First-principles data

one-shot HSE06 on r2SCAN+rVV10 orbitals and geometries run on a free-standing (001) film of 3 cation layers cut from anatase (I41/amd) TiO2, bare (remark: not checked against measurements; these methods wrongly put other TiO2 phases below rutile) finished: energy difference ΔE relative to the bulk tetragonal rutile (P42/mnm) phase = 552.2 meV per cation, bulk transformation energy from rutile (P42/mnm) to the polymorph from which the slab was cut = -90.5 meV per cation